Simulation summary

According to r²SCAN+D4, GaSCl in Amm2, orthorhombic (+0.75% (001) biaxial strain) has a mean atomic volume of 26.3 Å³/atom.
At the DFT-LDA level, chalcopyrite CdGeAs₂ shows a mean atomic volume of 24.2 Å³/atom.